Calculated properties

When TlSbSeS in P-1 is calculated with an optimally tuned hybrid (PBE-based, with a spin-orbit correction), the theoretical direct–fundamental bandgap difference (optimally tuned hybrid functional) is 0.20 eV.